WC gives Na2AgBi3ZrS8 in C2/m a theoretical band gap of 0.95 eV.